compound, system, method, remark, result
low-density amorphous InGaZnO4 (5.53 g/cm³), "Zn atom (bonded to 5 O at 1.90 to 2.36 Å), defect-free, quenched sample 5", LAK on r2SCAN geometries, such values missed their lab check; a learned potential made the glass, ⁶⁷Zn quadrupolar coupling constant C_Q 19.8 MHz
Ga-Zn-O in the amorphous phase (Ga:Zn at. ratio 1:1), "Zn atom (bonded to 4 O; 2.92 Å from the defect) at an O vacancy holding one H (charge -1; as H on metal; the missing O was bonded to 2 Ga and 2 Zn; nearest metals Ga at 1.3 Å, Zn at 1.8 Å, Zn at 2.1 Å, Zn at 3.2 Å and Zn at 3.4 Å)", r2SCAN meta-GGA, "such values missed their lab check; a learned potential made the glass; metals trap two of the electrons, and in HSE06 such forms are almost never as stable as charge +1", ⁶⁷Zn quadrupolar coupling constant C_Q -29.3 MHz; η (EFG) 0.55
amorphous In-Zn oxide (In:Zn = 1:3), "Zn atom (bonded to 4 O at 1.94 to 2.08 Å), defect-free, quenched sample 1", LAK on r2SCAN geometries, such values missed their lab check; a learned potential made the glass, ⁶⁷Zn quadrupolar coupling constant C_Q 30.6 MHz
amorphous In-Ga-Zn oxide (In:Ga:Zn = 1:3:6), "Zn atom (bonded to 4 O; to 5 O without the defect; 3.48 Å from the defect) at an O vacancy (charge +2; the missing O was bonded to 1 In and 2 Zn; nearest metals In at 2.1 Å, Zn at 2.3 Å, Zn at 3.0 Å, Ga at 3.3 Å and Zn at 3.4 Å)", HSE06 on r2SCAN geometries, such values missed their lab check; a learned potential made the glass, ⁶⁷Zn quadrupolar coupling constant C_Q 16.1 MHz
amorphous In-Ga-Zn oxide (In:Ga:Zn = 1:1:4), "Zn atom (bonded to 4 O; 3.74 Å from the defect) at an O vacancy holding one H (charge -1; as H on metal; the missing O was bonded to 1 Ga and 2 Zn; nearest metals Zn at 1.6 Å, Zn at 1.7 Å, Zn at 2.1 Å, Zn at 2.2 Å and Zn at 3.3 Å)", r2SCAN meta-GGA, "such values missed their lab check; a learned potential made the glass; it may ionize in a larger cell; metals trap two of the electrons, and in HSE06 such forms are almost never as stable as charge +1; includes a lasting rearrangement of the glass", ⁶⁷Zn quadrupolar coupling constant C_Q -22.2 MHz; η (EFG) 0.86
amorphous indium gallium zinc oxide with an atomic ratio of In:Ga:Zn = 1:3:2, "Zn atom (bonded to 4 O at 1.88 to 2.27 Å), defect-free, quenched sample 2", HSE06 on r2SCAN geometries, such values missed their lab check; a learned potential made the glass, ⁶⁷Zn quadrupolar coupling constant C_Q 49.8 MHz
amorphous indium gallium zinc oxide with an atomic ratio of In:Ga:Zn = 5:1:6, "Zn atom (bonded to 5 O; 2.97 Å from the defect) at an O vacancy holding one H (charge +1; as H on metal; the missing O was bonded to 2 In and 2 Zn; nearest metals Zn at 2.0 Å, In at 2.3 Å, Zn at 2.4 Å, In at 2.5 Å and Zn at 2.9 Å)", r2SCAN meta-GGA, such values missed their lab check; a learned potential made the glass, ⁶⁷Zn quadrupolar coupling constant C_Q -18.8 MHz; η (EFG) 0.34
amorphous indium gallium zinc oxide with an atomic ratio of In:Ga:Zn = 4:2:3, "Zn atom (bonded to 5 O; 2.22 Å from the defect) at interstitial H (charge -1; as a hydroxyl; nearest metals Ga at 2.2 Å, Zn at 2.2 Å, Ga at 2.5 Å, Zn at 2.6 Å and In at 3.1 Å)", r2SCAN meta-GGA, "such values missed their lab check; a learned potential made the glass; metals trap two of the electrons, and in HSE06 such forms are almost never as stable as charge +1; includes a lasting rearrangement of the glass", ⁶⁷Zn quadrupolar coupling constant C_Q 26.4 MHz; η (EFG) 0.85